DFT results

compound & space group & functional & result & measured \\
\hline
C$_{17}$H$_{16}$N$_2$S$_3$ & P$\bar{1}$ & r²SCAN+rVV10 shifted to the HSE06 gap & refractive index in the long-wavelength limit 1.87; optical permittivity ε$_{opt}$ 3.50; index of refraction at 589 nm 1.93; long-wavelength birefringence 0.172; 589 nm birefringence 0.197; Abbe value 18 & - \\
Cl$_4$Fr$_2$Te & I4/mmm & r²SCAN+rVV10 shifted to the HSE06 gap & refractive index in the long-wavelength limit 1.82; optical permittivity ε$_{opt}$ 3.32; index of refraction at 589 nm 1.88; long-wavelength birefringence 0.267; 589 nm birefringence 0.313; Abbe value 20 & - \\
FP$_3$Sr$_5$ & P6$_3$/mcm & r²SCAN+rVV10 shifted to the HSE06 gap & refractive index in the long-wavelength limit 2.65; optical permittivity ε$_{opt}$ 7.02; index of refraction at 589 nm 3.05; long-wavelength birefringence 0.045; 589 nm birefringence 0.018; direct absorption onset at α = 1 μm⁻¹ 1.66 eV & - \\
Na$_2$Se$_4$SrTh & P2/m & r²SCAN+rVV10 shifted to the HSE06 gap & refractive index in the long-wavelength limit 2.30; optical permittivity ε$_{opt}$ 5.29; index of refraction at 589 nm 2.45; long-wavelength birefringence 0.119; 589 nm birefringence 0.148; direct absorption onset at α = 1 μm⁻¹ 3.43 eV & - \\
Li4CoPoO6 & C2 & r²SCAN+U shifted to the HSE06 gap & refractive index in the long-wavelength limit 2.05; optical permittivity ε$_{opt}$ 4.20; index of refraction at 589 nm 2.20; long-wavelength birefringence 0.095; 589 nm birefringence 0.185; direct absorption onset at α = 1 μm⁻¹ 2.42 eV & - \\
Ag$_2$InScSe$_4$ & I$\bar{4}$ & r²SCAN+rVV10 shifted to the HSE06 gap & refractive index in the long-wavelength limit 2.56; optical permittivity ε$_{opt}$ 6.57; index of refraction at 589 nm 2.88; long-wavelength birefringence 0.005; 589 nm birefringence 0.056; direct absorption onset at α = 1 μm⁻¹ 2.29 eV & - \\
K$_4$O$_8$ScTl$_3$ & R$\bar{3}$m & r²SCAN shifted to the HSE06 gap & refractive index in the long-wavelength limit 2.05; optical permittivity ε$_{opt}$ 4.22; index of refraction at 589 nm 2.15; long-wavelength birefringence 0.154; 589 nm birefringence 0.187; direct absorption onset at α = 1 μm⁻¹ 2.92 eV & - \\
Cs$_2$I$_2$K$_2$S & I4/mmm & r²SCAN+rVV10 shifted to the HSE06 gap & refractive index in the long-wavelength limit 1.72; optical permittivity ε$_{opt}$ 2.94; index of refraction at 589 nm 1.77; long-wavelength birefringence 0.060; 589 nm birefringence 0.076; direct absorption onset at α = 1 μm⁻¹ 2.75 eV & - \\
CaO$_{12}$S$_3$Sn & R3c & r²SCAN shifted to the HSE06 gap & refractive index in the long-wavelength limit 1.56; optical permittivity ε$_{opt}$ 2.42; index of refraction at 589 nm 1.57; long-wavelength birefringence 0.000; 589 nm birefringence 0.000; Abbe value 63 & - \\
β-OPb & - & r²SCAN+rVV10 shifted to the HSE06 gap & refractive index in the long-wavelength limit 2.46; optical permittivity ε$_{opt}$ 6.03; index of refraction at 589 nm 2.62; long-wavelength birefringence 0.087; 589 nm birefringence 0.123; Abbe value 11 & refractive index = 2.61 (massicot, at 589 nm), size of the birefringence = 0.2 (massicot, at 671 nm, greatest minus least index, Li light) \\
Hg$_2$InNaS$_4$ & I$\bar{4}$2m & r²SCAN+rVV10 shifted to the HSE06 gap & refractive index in the long-wavelength limit 2.44; optical permittivity ε$_{opt}$ 5.95; index of refraction at 589 nm 2.69; long-wavelength birefringence 0.059; 589 nm birefringence 0.127; direct absorption onset at α = 1 μm⁻¹ 1.68 eV & - \\
Cl$_6$CsSrY & P312 & r²SCAN+rVV10 shifted to the HSE06 gap & refractive index in the long-wavelength limit 1.59; optical permittivity ε$_{opt}$ 2.53; index of refraction at 589 nm 1.61; long-wavelength birefringence 0.009; 589 nm birefringence 0.010; Abbe value 45 & - \\
ordered GeTe$_{0.8}$S$_{0.2}$ & Imm2 & r²SCAN+rVV10 shifted to the HSE06 gap & refractive index in the long-wavelength limit 5.89; optical permittivity ε$_{opt}$ 34.7; index of refraction at 589 nm 4.99; long-wavelength birefringence 1.261; 589 nm birefringence 2.350; direct absorption onset at α = 1 μm⁻¹ 0.83 eV & - \\
EuGe$_2$K$_4$Se$_6$ & C2 & r²SCAN+rVV10 shifted to the HSE06 gap & refractive index in the long-wavelength limit 2.11; optical permittivity ε$_{opt}$ 4.47; index of refraction at 589 nm 2.29; long-wavelength birefringence 0.138; 589 nm birefringence 0.236; direct absorption onset at α = 1 μm⁻¹ 2.27 eV & - \\
O$_{12}$Sr$_4$Ti$_3$Zr & Pmmm & r²SCAN shifted to the HSE06 gap & refractive index in the long-wavelength limit 2.15; optical permittivity ε$_{opt}$ 4.64; index of refraction at 589 nm 2.23; long-wavelength birefringence 0.005; 589 nm birefringence 0.003; Abbe value 21 & - \\
As$_2$GdLi$_3$ & P$\bar{3}$m1 & r²SCAN shifted to the HSE06 gap & refractive index in the long-wavelength limit 3.28; optical permittivity ε$_{opt}$ 10.7; index of refraction at 589 nm 4.35; long-wavelength birefringence 0.026; 589 nm birefringence 0.964; direct absorption onset at α = 1 μm⁻¹ 1.56 eV & - \\
Br$_6$K$_3$Np & P2$_1$/c & r²SCAN+rVV10 shifted to the HSE06 gap & refractive index in the long-wavelength limit 1.67; optical permittivity ε$_{opt}$ 2.80; index of refraction at 589 nm 1.70; long-wavelength birefringence 0.019; 589 nm birefringence 0.023; Abbe value 39 & - \\
AuNaPbS$_2$ & P2/c & r²SCAN+rVV10 shifted to the HSE06 gap & refractive index in the long-wavelength limit 2.64; optical permittivity ε$_{opt}$ 6.96; index of refraction at 589 nm 2.88; long-wavelength birefringence 0.172; 589 nm birefringence 0.178; direct absorption onset at α = 1 μm⁻¹ 2.65 eV & - \\
BiCl$_6$La & C2/m & r²SCAN shifted to the HSE06 gap with spin–orbit coupling & refractive index in the long-wavelength limit 1.98; optical permittivity ε$_{opt}$ 3.90; index of refraction at 589 nm 2.06; long-wavelength birefringence 0.103; 589 nm birefringence 0.120; Abbe value 15 & - \\
Cl$_6$LiRbU & P$\bar{3}$1c & r²SCAN+U shifted to the HSE06 gap & refractive index in the long-wavelength limit 1.64; optical permittivity ε$_{opt}$ 2.68; index of refraction at 589 nm 1.66; long-wavelength birefringence 0.014; 589 nm birefringence 0.017; Abbe value 35 & - \\
S$_5$V$_3$ & P1 & r²SCAN shifted to the HSE06 gap & refractive index in the long-wavelength limit 4.39; optical permittivity ε$_{opt}$ 19.3; index of refraction at 589 nm 3.80; long-wavelength birefringence 1.099; 589 nm birefringence 0.855; direct absorption onset at α = 1 μm⁻¹ 0.75 eV & - \\
Rb$_4$S$_{12}$SnU$_3$ & Im$\bar{3}$m & r²SCAN+rVV10 shifted to the HSE06 gap & refractive index in the long-wavelength limit 3.51; optical permittivity ε$_{opt}$ 12.3; index of refraction at 589 nm 2.15; direct absorption onset at α = 1 μm⁻¹ 1.09 eV; calculated offset of the absorption onset above the band gap 0.03 eV; direct absorption onset at α = 10 μm⁻¹ 1.13 eV & - \\
Ba$_6$Co$_7$F$_{26}$ & Cm & r²SCAN+U shifted to the HSE06 gap & refractive index in the long-wavelength limit 1.56; optical permittivity ε$_{opt}$ 2.44; index of refraction at 589 nm 1.57; long-wavelength birefringence 0.005; 589 nm birefringence 0.005; Abbe value 77 & - \\
BiVO4 & Cmcm & r²SCAN shifted to the HSE06 gap with spin–orbit coupling & refractive index in the long-wavelength limit 2.22; optical permittivity ε$_{opt}$ 4.91; index of refraction at 589 nm 2.33; long-wavelength birefringence 0.090; 589 nm birefringence 0.096; Abbe value 14 & BiVO4 (phase not stated): refractive index = 2.45 (single crystal, at 670 nm, mean refractive index) \\